Task: estimate the GGA-PBEsol result for an isolated Rh adatom at the B-type step (triangular microfacet) on Pt(111) (remark: functionals disagree on its spin).
Answer: d$_{NN}$(Pt) at the step foot 2.53 Å, q$_{Bader}$ at the step foot 0.19 e and unsigned Hirshfeld atomic spin moment at the foot of the step 0.00 μ_B